* MgCd3Ti4N8 (space group P1): PET-OMat-S+D3(BJ) (machine-learned potential) (remark: doubtful: the cell and its end members may not have kept one structure) ΔH_mix relative to CdTiN2 (Pna21) and MgTiN2 (Pna21) 17.61 meV/atom
* monoclinic MgCdTi2N4 (space group Pc, no. 7): r2SCAN (remark: doubtful: the cell and its end members may not have kept one structure) ΔH_mix relative to CdTiN2 (Pna21) and MgTiN2 (Pna21) 23.09 meV/atom